Simulation summary

[r2SCAN meta-GGA] Pd14PtAg (Amm2, No. 38): states at the Fermi level per eV per atom of its element (Pd 4d) = 1.19, states at the Fermi level per eV per atom of its element (Pt 5d) = 1.38, states at the Fermi level per eV per atom of its element (Ag 4d) = 0.14
[r2SCAN+rVV10] La4Mn2As5 (P-3m1, No. 164): states at the Fermi level = 0.30 per eV per atom
[r2SCAN meta-GGA] PrAg2Si2 (I4/mmm): field gradient Vzz (Ag) = -3.71 ×10²¹ V/m², field gradient's asymmetry (Ag) = 0.00, field gradient Vzz (Si) = 0.92 ×10²¹ V/m², field gradient's asymmetry (Si) = 0.00
[r2SCAN+U+rVV10] TlNiInCl6 (P312, No. 149): energy of formation = -1.20 eV/atom
[r2SCAN meta-GGA] CuPtWO6 (Pc, No. 7): elastic constant (C44) = 86.4 GPa, elastic constant (C55) = 84.8 GPa, elastic constant (C66) = 110 GPa, elastic constant (C15) = -5.2 GPa, elastic constant (C25) = -4.9 GPa, elastic constant (C35) = -12.3 GPa
[r2SCAN meta-GGA] ScMgAl (P63/mmc, No. 194): plasma frequency = 3.90 eV, rms Fermi velocity = 4.02 ×10⁵ m/s, resistivity times mean free path = 14.8 ×10⁻¹⁶ Ω m², lowest plasma frequency = 3.68 eV, highest plasma frequency = 4.32 eV, resistivity times mean free path along best axis = 11.9 ×10⁻¹⁶ Ω m²
[r2SCAN meta-GGA] Ag6SeF5 (C2/m, No. 12): resistivity times mean free path along worst axis = 110 ×10⁻¹⁶ Ω m²
[r2SCAN meta-GGA] HfRh2Pt (P4/mmm, No. 123): permittivity at 633 nm (ε1) = 2.0, permittivity at 633 nm (ε2) = 16